First-principles data

Re3SnS6Se2 (P3m1) / HSE06+D3(BJ) / volume 19 Å^3/atom
V5Sn (Cmmm) / PET-MAD-S 1.6 (machine-learned potential) (remark: without LO-TO splitting) / top zone-centre optical mode 317 cm-1
Zn2SnSiSb2P2 (P1, no. 1) / DFT-PBEsol (remark: doubtful) / static relative permittivity 18
Sc3GaAlN5 (R3m, no. 160), under uniaxial strain of -1.5% in the [0001] direction / DFT-PBEsol / wavenumber of the lowest-lying optical phonon at the Brillouin zone centre (negative if imaginary) 63.55 cm-1 / average electronic part of the relative permittivity 6.434 / directionally averaged long-wavelength refractive index 2.536 / birefringence (ne − no) -0.053
ordered Hg0.5Zn0.5Se (R3m, no. 160) / DFT-r2SCAN (remark: doubtful: the gap is so narrow that the bands may be crossed or inverted) / calculated smallest direct gap 0.100 eV
sulvanite-type Cu3VTe4 / PET-OMAD-S (machine-learned potential) / volume 25 Å^3/atom
MgHfIr2 (Fm-3m, no. 225) / DFT-r2SCAN / volume 16 Å^3/atom
AlPTeSe3 (P1, no. 1) / DFT-PBEsol / harmonic mean of the directional hole effective masses 0.723 m₀ / polycrystalline shear modulus in the Voigt-Reuss-Hill approximation 12.13 GPa / Young's modulus (Voigt–Reuss–Hill average) 30.47 GPa / ν (Hill average) 0.256 / isotropic aggregate VP 2.923 km s⁻¹
Pt3Au2Cu (P-3m1) / MACE-MPA-0 (machine-learned potential) / wavenumber of the lowest-lying optical phonon at the Brillouin zone centre (negative if imaginary) 28.17 cm-1
fluorite-type NiSi2 / HSE12s / calculated energy gap 0.0 eV
Ga4AlN2As3 (R3m, no. 160), under biaxial strain of +1% in the (0001) plane / PET-OMat-S (machine-learned potential) (remark: without LO-TO splitting) / top zone-centre optical mode 663 cm-1
CuIn (P6_3/mmc, no. 194) / MS2 (remark: doubtful: it includes the strain energy of another functional's geometry) / E_f 0.0 eV per atom
Cs2N3I (P4/mbm) / DFT-HSE06 / conduction-band effective mass 0.66 m₀
MgRh2Al (P4/mmm, no. 123) / r²SCAN+rVV10 / E_f -0.9 eV per atom
Nb2RuMo4 (R3m) / MS2 / electronic DOS in a window of about ±0.2 eV centered on the Fermi energy 0.697 states/eV per atom
MnCoNi2Te8 (C2/m, no. 12) / BEEF-vdW (remark: not the ground state) / electronic DOS in a window of about ±0.4 eV centered on the Fermi energy 0.579 states/eV per atom / spin polarization near the Fermi level -6.07 % / largest atomic spin magnetic moment 3.008 Bohr magnetons / mixing enthalpy with respect to P2/m CoNiTe4 and P2/m MnNiTe4 6.711 meV atom⁻¹
TiW6Ga (Amm2, no. 38) / DFT-HSE06 / calculated energy gap 0.0 eV
CsRbCa2As2 (P4mm, no. 99) / r²SCAN+SOC / volume 36 Å^3/atom
Sn2Sb2Se5 (Cm, no. 8) / MACE-MPA-0 (machine-learned potential) / E_f -0.3 eV per atom [measured: Sn2Sb2Se5 (phase not stated): formation enthalpy -338.6 kJ/mol (298 K, EMF)]
MgNiZn (Imma, no. 74) / SCAN+rVV10 (remark: doubtful: it includes the strain energy of another functional's geometry) / E_f -0.3 eV per atom
Ti2Mo2GeSi (P4mm, no. 99) / OFR2 / electronic DOS in a window of about ±0.2 eV centered on the Fermi energy 0.656 states/eV per atom
CaAu2In (P4/mmm, no. 123) / vdW-DF-cx / wavenumber of the lowest-lying optical phonon at the Brillouin zone centre (negative if imaginary) 45.34 cm-1
Sc3Ni6ZnIn2 (Immm, no. 71) / DFT-HSE06 / electronic DOS in a window of about ±0.4 eV centered on the Fermi energy 0.483 states/eV per atom / mixing enthalpy with respect to Fm-3m ScNi2In and Fm-3m ScNi2Zn 6.867 meV atom⁻¹
KBrF6 (R-3) / DFT-r2SCAN / calculated smallest direct gap 4.219 eV